Calculated properties

Calculations on Y2ZnGe (P21/m) with BEEF-vdW yield a calculated Eg of 0.0 eV. Calculations on TlAuO (Cmmm, no. 65) with rev-vdW-DF2 yield a calculated Eg of 1.1 eV. Calculations on ZrIBr (R-3) with r²SCAN+rVV10 yield a calculated Eg of 0.3 eV. With PBE, we obtain for TbCu4Au (F-43m, no. 216) (remark: 4f levels left out) a calculated Eg of 0.0 eV. Calculations on K2Pt3S4 (Fmmm) with HSE06 yield a calculated Eg of 2.2 eV. Calculations on CsNaO (P4/nmm, no. 129) with HSE06 yield a calculated Eg of 3.1 eV. Calculations on Ag3Bi2O6Cl (P-31m, no. 162) with HSE06 yield a calculated Eg of 0.0 eV. Calculations on IrTcCl6 (P-31m, no. 162) with r²SCAN+rVV10 yield a calculated Eg of 0.6 eV. With HSE06, we obtain for CsLu2F7 (Cmmm, no. 65) a calculated Eg of 8.8 eV. With r2SCAN, we obtain for BeFe2O4 (Pnma, no. 62) a calculated Eg of 0.9 eV. Calculations on AlSb2Te2Cl4 (P-1, no. 2) with r²SCAN+rVV10 yield a calculated Eg of 0.8 eV. Calculations on LaScTa2N5 (Cmcm) with PBE yield a calculated Eg of 0.0 eV.